First-principles data

crystal; space group; system; theory; remark; result
4H-SiC; -; barium-for-silicon substitution, on the 2a site with 4 C neighbours at a mean 1.88 Å; r2SCAN with HSE06 band edges; the host's gap may be too narrow; "transition level above valence band (+2/+1) 0.79 eV; transition level below conduction band (+2/+1) 2.35 eV; transition level above valence band (+1/0) 1.22 eV; transition level below conduction band (+1/0) 1.92 eV; transition level above valence band (0/-1) 1.66 eV; transition level below conduction band (0/-1) 1.48 eV"
monoclinic HfO₂; P2₁/c, #14; iron interstitial; HSE06; "a lower state may be missing; less sure for a partly filled d or f shell; the host's gap may be too narrow; this method missed its lab check"; "transition level above valence band (+3/+2) 1.73 eV; transition level below conduction band (+3/+2) 3.95 eV; transition level above valence band (+2/+1) 3.45 eV; transition level below conduction band (+2/+1) 2.23 eV; transition level above valence band (+1/0) 4.72 eV; transition level below conduction band (+1/0) 0.96 eV"
h-BN; P63/mmc; C on N's site; HSE06; "a charge may not be stable; the host's gap may be too narrow; not checked against measurements"; "transition level above valence band (+1/0) 0.11 eV; transition level below conduction band (+1/0) 5.40 eV"
Si-I; -; gallium substitutional neighboring a carbon interstitial, in its lowest form at each charge; HSE06; -; "transition level above valence band (0/-1) 0.75 eV; pressure coefficient of the transition level's height above the valence band (0/-1) -5 meV/GPa; pressure coefficient of the transition level's depth below the conduction band (0/-1) -13 meV/GPa"
β-Si₃N₄; -; lithium-for-silicon substitution; r2SCAN with HSE06 band edges; "an unsure finite-size correction; the host's gap may be too narrow"; "transition level above valence band (-2/-3) 2.44 eV; transition level below conduction band (-2/-3) 3.33 eV"
C atom at an interstitial site inside a suspended 2H-MoS₂ monolayer; -; -; r2SCAN+rVV10 with spin–orbit coupling; "the same atoms are lower as another defect; such values missed their lab check"; "transition level above valence band (+2/+1) 0.20 eV; transition level below conduction band (+2/+1) 1.53 eV; transition level relative to the vacuum level (+2/+1) -5.92 eV; transition level above valence band (+1/0) 0.05 eV; transition level below conduction band (+1/0) 1.68 eV; transition level relative to the vacuum level (+1/0) -6.07 eV"
wurtzite GaN; P63mc; Ba on Ga's site; G₀W₀@r2SCAN + r2SCAN relaxation energies; "the host's gap may be too narrow; not converged with the cell's size; not checked against measurements"; transition level above valence band (0/-1) 1.13 eV
InGaZnO₄; P2/m, #10; tungsten-for-gallium substitution, with its cations ordered, in its lowest form at each charge; r2SCAN; not checked against measurements; "transition level above valence band (+3/+2) 1.40 eV; pressure coefficient of the transition level's height above the valence band (+3/+2) -33 meV/GPa; pressure coefficient of the transition level's depth below the conduction band (+3/+2) 53 meV/GPa"
sinoite (Si₂ON₂); -; molybdenum interstitial; HSE06; "a lower state may be missing; less sure for a partly filled d or f shell; a charge may not be stable; the carriers may be the host's own; the host's gap may be too narrow; this method missed its lab check"; "transition level above valence band (-3/-4) 6.59 eV; transition level below conduction band (-3/-4) 0.00 eV"
anatase TiO2; I41/amd; Sr on Ti's site; r2SCAN with HSE06 band edges; "the host's gap is unsure; the carriers probably lie mostly on the host's atoms"; "transition level above valence band (0/-2) 1.48 eV; transition level below conduction band (0/-2) 2.16 eV"
In on Sn's site in free-standing monolayer 1T-SnS2; -; -; rev-vdW-DF2; such values missed their lab check; "transition level above valence band (+1/-1) 0.44 eV; transition level below conduction band (+1/-1) 1.05 eV; transition level relative to the vacuum level (+1/-1) -6.51 eV"
an adatom of W on free-standing monolayer 2H-WSe2; -; -; dielectric-dependent range-separated hybrid r2SCAN; "the same atoms are lower as another defect; such values missed their lab check"; "transition level above valence band (0/-1) 1.84 eV; transition level below conduction band (0/-1) 0.73 eV; transition level relative to the vacuum level (0/-1) -3.92 eV"